Calculated properties

w-AlN, Mg_Al-B_Al, charge +1, Cs symmetry, local vibrational mode: the 2nd highest of 2; r²SCAN (remark: may lie within the host's longitudinal optical band); share of the mode's kinetic energy (on the defect's B) 0.54; share of the mode's kinetic energy (on an N 1.54 Å from the defect's B, the higher in share of 2 such) 0.11; share of the mode's kinetic energy (on an N 1.54 Å from the defect's B, the lower in share of 2 such) 0.09; share of the mode's kinetic energy (on an N 1.48 Å from the defect's B) 0.05; angle of the motion from the c axis (for the defect's B) 89 degrees
cubic BAs, H_i-Si_As, charge 0, Cs symmetry, local vibrational mode: the highest of 9, mainly a stretch of B-H; r²SCAN; share of the mode's kinetic energy (on the defect's H) 0.96; share of the mode's kinetic energy (on a B 1.22 Å from the defect's H) 0.03; angle of the motion from a ⟨111⟩ direction (for the defect's H) 6 degrees
zincblende GaAs in F-43m, H_i-Mg_Ga, charge 0, Cs symmetry, local vibrational mode: the highest of 5, mainly a stretch of As-H; r²SCAN (remark: the cell may be too small); share of the mode's kinetic energy (on the defect's H) 0.99; angle of the motion from a ⟨111⟩ direction (for the defect's H) 10 degrees
alpha-Al2O3 in R-3c, C_Al-C_Al, charge -2, Ci symmetry, local vibrational mode: the 2nd highest of 5, shared by the defect's C and C; r²SCAN; share of the mode's kinetic energy (on one of the defect's two C) 0.28; share of the mode's kinetic energy (on the other of the defect's two C) 0.28; share of the mode's kinetic energy (on an O 1.31 Å from the defect's C, the higher in share of 2 such) 0.21; share of the mode's kinetic energy (on an O 1.31 Å from the defect's C, the lower in share of 2 such) 0.21; angle of the motion from the c axis (for the other of the defect's two C) 26 degrees
2H-WSe2, P_Se-O_Se, 2H polytype, at the measured lattice, charge -1, C3v symmetry, local vibrational mode: the 2nd highest of 5, 2-fold degenerate; r²SCAN; share of the mode's kinetic energy (on the defect's O) 0.96
hexagonal La2O3, H_i-Hf_La, charge +2, C1 symmetry, local vibrational mode: the 2nd highest of 3 found about its light atoms, a bend or wag of H across its bond to O; r²SCAN; share of the mode's kinetic energy (on the defect's H) 0.98; angle of the motion from the c axis (for the defect's H) 79 degrees
CuAu-type GaInAs2, C_As-C_As, In and Ga in alternate (001) planes (the real alloy is mostly random), charge +2, C1 symmetry, local vibrational mode: the 2nd highest of 4 found about its light atoms; r²SCAN; share of the mode's kinetic energy (on one of the defect's two C) 0.44; share of the mode's kinetic energy (on the other of the defect's two C) 0.41; share of the mode's kinetic energy (on a Ga 2.01 Å from the defect's C) 0.11; share of the mode's kinetic energy (on a Ga 2.08 Å from the defect's C) 0.04; angle of the motion from the c axis (for one of the defect's two C) 81 degrees
o-HfO2 in Pca21, H_i-C_O, charge +1, at a 3-fold site of O, C1 symmetry, local vibrational mode: the highest of 4, mainly a stretch of C-H; r²SCAN; share of the mode's kinetic energy (on the defect's H) 0.93; share of the mode's kinetic energy (on the defect's C) 0.07
zircon-type HfSiO4, P_Si-P_Si, charge 0, C1 symmetry, local vibrational mode: the only one; r²SCAN (remark: the structure may be metastable in r2SCAN; may lie within the host's longitudinal optical band); share of the mode's kinetic energy (on the defect's P with the shorter distance to its nearest O) 0.29; share of the mode's kinetic energy (on an O 1.53 Å from the defect's P) 0.20; share of the mode's kinetic energy (on an O 1.54 Å from the defect's P, the highest in share of 3 such) 0.10; share of the mode's kinetic energy (on an O 1.54 Å from the defect's P, the 2nd highest in share of 3 such) 0.08; share of the mode's kinetic energy (on an O 1.54 Å from the defect's P, the 3rd highest in share of 3 such) 0.06; angle of the motion from the c axis (for the defect's P with the shorter distance to its nearest O) 11 degrees
wurtzite GaN in P63mc, Li on Ga's site next to P on N's site, charge -2, C3v symmetry, local vibrational mode: the 5th highest of 7, mostly of atoms other than the defect's Li, 2-fold degenerate, in a phonon gap; r²SCAN; share of the mode's kinetic energy (on a P 2.22 Å from the defect's Li) 0.71; share of the mode's kinetic energy (on a nearby Ga) 0.08
4H-SiC, C_Si-B_Si, 4H polytype, charge 0, C1 symmetry, local vibrational mode: the highest of 5 found about its light atoms, mostly of atoms other than the defect's C and B, in a phonon gap; r²SCAN (remark: further local modes may be missing); share of the mode's kinetic energy (on a C 1.65 Å from the defect's B) 0.03
cubic Sc2O3 in Ia-3, N on O's site next to a vacancy of Sc, charge 0, C1 symmetry, local vibrational mode: the only one, mainly a stretch of O-N; r²SCAN; share of the mode's kinetic energy (on the defect's N) 0.55; share of the mode's kinetic energy (on an O 1.26 Å from the defect's N) 0.45; angle of the motion from a ⟨110⟩ direction (for the defect's N) 5 degrees